{"formula": "LiAuAsCl", "sg": "Pmmn, #59", "case": "(010) facet, film thickness 9.5 Å", "xc": "GGA-PBEsol", "average nearest-neighbour interatomic distance [Å]": 2.451, "vertical distance between the film's topmost and bottommost nuclei [Å]": 7.676, "shortest interatomic distance d_min [Å]": 2.404}
{"formula": "ZrNi4As2", "sg": "P4_2/mnm, #136", "case": "(001) facet, film thickness 7.4 Å", "xc": "GGA-PBEsol", "average nearest-neighbour interatomic distance [Å]": 2.366, "vertical distance between the film's topmost and bottommost nuclei [Å]": 5.916, "shortest interatomic distance d_min [Å]": 2.279}
{"formula": "rutile titanium(IV) oxide", "case": "(110) facet, film thickness 9.7 Å", "xc": "r²SCAN", "average nearest-neighbour interatomic distance [Å]": 1.884, "vertical distance between the film's topmost and bottommost nuclei [Å]": 8.920, "shortest interatomic distance d_min [Å]": 1.827}
{"formula": "NaSrP", "sg": "P-62m, #189", "case": "(10-10) facet, film thickness 20.0 Å", "xc": "GGA-PBE", "average nearest-neighbour interatomic distance [Å]": 2.975, "vertical distance between the film's topmost and bottommost nuclei [Å]": 18.71, "shortest interatomic distance d_min [Å]": 2.828}
{"formula": "SnSi2C3", "sg": "Imm2, #44", "case": "(100) facet, film thickness 4.9 Å", "xc": "GGA-PBE", "average nearest-neighbour interatomic distance [Å]": 1.870, "vertical distance between the film's topmost and bottommost nuclei [Å]": 3.615, "shortest interatomic distance d_min [Å]": 1.779}
{"formula": "zinc-blende aluminum monophosphide", "sg": "F-43m, #216", "case": "(110) facet, film thickness 3.9 Å", "xc": "GGA-PBE", "average nearest-neighbour interatomic distance [Å]": 2.303, "vertical distance between the film's topmost and bottommost nuclei [Å]": 2.305, "shortest interatomic distance d_min [Å]": 2.303}
{"formula": "SnCuO2", "sg": "P4mm, #99", "case": "2D sheet, N = 2 layers", "xc": "rVV10", "average nearest-neighbour interatomic distance [Å]": 2.039, "distance between the outermost atomic planes [Å]": 6.017, "mean interlayer d-spacing [Å]": 4.441}
{"formula": "YSc2In2N5", "sg": "C2/m, #12", "case": "(110) facet, film thickness 9.4 Å", "xc": "GGA-PBE", "average nearest-neighbour interatomic distance [Å]": 2.151, "vertical distance between the film's topmost and bottommost nuclei [Å]": 8.816, "shortest interatomic distance d_min [Å]": 1.967}